| Crystal | Space group | Method | Remark | Formation enthalpy [eV/atom] |
|---|---|---|---|---|
| Sc3SnO | No. 221 | HSE06 | doubtful: it includes the strain energy of another functional's geometry | -1.52 |